Simulation summary

According to r²SCAN, NbTi2ScN4 [P2/m, monoclinic] has an elastic constant (C44) of 203 GPa, an elastic constant (C55) of 201 GPa, an elastic constant (C66) of 182 GPa, an elastic constant (C15) of -36.7 GPa, an elastic constant (C25) of 38.0 GPa and an elastic constant (C35) of 1.8 GPa.